At the PBEsol on HSE06 geometries level, Li on Ga's site next to interstitial H in wurtzite GaN (P63mc) (charge 0, spin 1/2, about Cs symmetry, nucleus: Ga with 4 N at 1.93 to 1.98 Å and 1 Li at 2.69 Å, 1.98 Å from the atom with the most spin) shows a quadrupole coupling eQVzz/h of ⁶⁹Ga of 12.1 MHz and a net spin on the atom (in its Voronoi cell) of 0.000 electrons.

According to r2SCAN on HSE06 geometries, a vacancy–Ca defect pair (VO–CaGa) in monoclinic gallia (charge +2, spin 1/2, on the Ga site with 4 O at a mean 1.84 Å and the O site with 3 Ga at a mean 1.91 Å, about C1 symmetry, nucleus: Ga with 4 O at 1.83 to 1.86 Å, 3.36 Å from the atom with the most spin) has a quadrupole coupling eQVzz/h of ⁶⁹Ga of 15.8 MHz and a net spin on the atom (in its Voronoi cell) of -0.002 electrons.

According to DD-PBE0 on HSE06 geometries, a H–Ga defect pair (H_i–Ga_Al) in alpha-aluminium oxide (R-3c) (charge 0, spin 1/2, about C3 symmetry, nucleus: Ga with 1 H at 1.86 Å and 6 O at 1.93 to 2.05 Å, part of the defect, 1.86 Å from the atom with the most spin) (remark: this charge is never the stable one) has a quadrupole coupling eQVzz/h of ⁶⁹Ga of 1.16 MHz and a net spin on the atom (in its Voronoi cell) of 0.004 electrons.

At the HSE06 level, a Sc–Ga defect pair (ScMg–GaMg) in magnesia (MgO) (Fm-3m) (charge +1, spin 1/2, about C2v symmetry, nucleus: Ga with 4 O at 2.02 to 2.17 Å, part of the defect and with the most spin) (remark: this charge is never the stable one) shows a quadrupole coupling eQVzz/h of ⁶⁹Ga of -9.12 MHz, a field-gradient asymmetry η of 0.51, a net spin on the atom (in its Voronoi cell) of 0.408 electrons, a net s spin on the atom (in its PAW sphere) of 0.366 electrons, a net p spin on the atom (in its PAW sphere) of 0.039 electrons and a net d spin on the atom (in its PAW sphere) of -0.003 electrons.